Computed values

RuSe2 (ruthenium diselenide) (space group Pa-3) by r²SCAN+rVV10 -> formation energy -0.55 eV/atom; vs expt.: formation enthalpy -38.6 kcal/mol (298 K)
Al15Ag16AsTe8Se24 (space group P1) by DFT-r2SCAN -> formation energy -0.61 eV/atom
strontium cobalt gallium silicide (Sr2Co4GaSi3) (space group P4mm), (001) face by DFT-r2SCAN -> adsorption energy of whole H2 in r2SCAN -0.11 eV
vanadium nickel aluminum carbide (V64NiAl31C32) (space group P-6m2) by DFT-r2SCAN -> density 4.99 g/cm³, energy above competing phases 8 meV/atom, cohesive energy 5.73 eV/atom, states at Fermi level 0.60 per eV per atom